non-crystalline Hf0.5Zr0.5O2 layer over a non-crystalline SiO2 underlayer, Zr atom (bonded to 6 O at 2.03 to 2.63 Å; 4.4 Å from the defect's centre; 6.0 Å into the amorphous Hf0.5Zr0.5O2 from the interface) at interstitial H (charge +1; 4.6 Å into the amorphous Hf0.5Zr0.5O2 from the interface) in a stack; HSE06 ΔSCF (remark: atoms' shifts narrowly missed their lab check; one small model of the interface); Zr 3d CLS vs. mean BE inside defect-free a-Hf0.5Zr0.5O2: 0.47 eV